Computed values

HISS run on NiIr3Co4 (C222) finished: DOS within ~0.4 eV of E_F = 0.376 states/eV per atom, DOS spin polarization near E_F = -29.14 %, largest atomic spin magnetic moment = 2.392 μB
RPA@r²SCAN run on scheelite-type YVO4 (No. 88) finished: E_form = -3.16 eV per atom
r²SCAN0 run on In2Ga3As2Sb3 (No. 160), -1% biaxial strain in the (10-10) plane finished: volume = 27.8 Å³/atom
PBEsol+SOC run on MgHfRhGa (No. 216) finished: calculated energy band gap = 0.00 eV
PBEsol run on Na2SnF6 (No. 162) finished: single-crystal elastic constant C33 = 67.90 GPa, single-crystal elastic constant C44 = 31.97 GPa, Voigt-Reuss-Hill Poisson ratio ν_VRH = 0.274, v_L (polycrystal) = 4.410 km s⁻¹, v_t (polycrystal) = 2.459 km s⁻¹, θ_D from elastic constants = 339.8 K
HISS run on Ga5AlN6 (No. 65), -1% biaxial strain in the (001) plane finished: calculated minimum direct energy gap = 3.543 eV
rVV10 run on HfIn3N4 (No. 221), +1.6% biaxial strain in the (110) plane, other dimensions held finished: DOS within ~0.2 eV of E_F = 0.280 states/eV per atom, E_strain = 6.904 meV/atom, mean in-plane stress σ_∥ (positive = tensile) = 5.351 GPa
r²SCAN+D4+SOC run on InAl3P2Sb2 (No. 160), +1% biaxial strain in the (0001) plane finished: volume = 26.2 Å³/atom